When a pair made of interstitial H and interstitial H in rutile titanium dioxide (P4$_{2}$/mnm) (charge 0, spin 1, about C1 symmetry, nucleus: H with 1 O at 0.98 Å, part of the defect, 3.69 Å from the atom with the most spin) is calculated with HSE06, the isotropic component of the ¹H hyperfine tensor is -0.01 MHz, the axial component b of the ¹H hyperfine tensor (with A∥ = a + 2b) is 0.61 MHz and the Voronoi spin population of the atom is 0.000 electrons. We ran PBEsol on (Zn, Hf) co-doped layered hexagonal AlN with 4.17% Zn and 4.17% Hf on the cation sites, layers held flat (stress-free, one quasi-random Al44Zn2Hf2N48 cell) (remark: not checked against measurements) and found that its a lattice parameter is 3.325 Å and its cell length c is 4.193 Å. When the reaction TiCl4* + AlH2* → AlH2Cl* + TiCl3* on Al-terminated γ-TiAl(110) is calculated with r2SCAN+rVV10//rev-vdW-DF2 (remark: the same calculation in rev-vdW-DF2 missed its lab check; the slab's lower magnetic state isn't used), the activation energy relative to the separately adsorbed reactants is 0.40 eV. When a Se atom (bonded to 2 H, and to Ni of the surface) of intact adsorbed H2Se on bare NiSi(010), in the setting Pnma, whose b is the shortest axis (coverage 0.89 per nm²) is calculated with r2SCAN+rVV10 (remark: the thin slab distorts; the surface is metastable, as it has a lower form; at best metastable, as a reacted form is lower), the length of the Se–H bond is 1.48 Å, the bond length between adsorbate Se and surface Ni is 2.42 Å and the vertical distance above the highest heavy atom of the adsorbate-free surface is 2.4 Å. We ran ωB97M-V//ωB97X-D3(BJ) on gaseous VO2(OH) (name: hydroxodioxovanadium) (remark: not checked against measurements; unsure, as CCSD(T) disagrees; the double hybrid and the other functionals disagree) and found that its vertical detachment energy of the anion is 2.91 eV. When the adsorbed product of the step O-H* + Hf(NMe2)4 → O-Hf(NMe2)3* + HNMe2 on OH-covered β-Ga$_{2}$O$_{3}$(010) (terminal hydroxyl density 5.8 nm⁻², bridging hydroxyl density 5.8 nm⁻²) (coverage 0.73 per nm²) is calculated with r2SCAN on r2SCAN+rVV10 geometries (remark: the product may have lower forms), the vacuum-level shift upon adsorption (vs. the adsorbate-free surface) is -0.01 eV. When an O atom (in C7H6O; bonded to C, and to Si of the surface) of reacted benzaldehyde (inserted into a surface Si-Si bond) on Cl-terminated Si(100)-(2×1) (one Cl per dimer atom) (coverage 0.85 per nm²) is calculated with PBEsol ΔSCF on r2SCAN+rVV10 geometries (remark: not checked against measurements; other products may be lower), the core-level O 1s binding-energy shift (relative to O bonded to C in gaseous benzaldehyde) is -0.17 eV. We ran r2SCAN on a Zn atom (bonded to 4 O; 3.62 Å from the defect) at an O vacancy (charge +2; the missing O was bonded to 1 Ga and 2 Zn; nearest metals Zn at 2.4 Å, Zn at 2.5 Å, Ga at 3.0 Å, Zn at 3.6 Å and Zn at 3.6 Å) in amorphous In-Ga-Zn oxide (In:Ga:Zn = 1:1:2) (remark: such values missed their lab check; a learned potential made the glass) and found that its ⁶⁷Zn NQCC (C_Q) is 13.9 MHz and its EFG asymmetry parameter η is 0.89.